Computed values

Si(001)-(2×1), otherwise clean, 1 subsurface P atom under the site, reaction SiH2Cl* → SiH2* + Cl* (decomposition of an adsorbed fragment; the group's Cl moves to a surface Si atom that is three or more bonds from its site, and its Si atom bonds to a surface Si atom that is two bonds from its site) at the two atoms of one dimer (Si-SiH2Cl and Si-Cl), in-plane supercell area 2.36 nm² | RPBE//r2SCAN+rVV10 (remark: not checked against measurements; its electronic state is in doubt) | ΔE$_{rxn}$, product at the best site found: -0.91 eV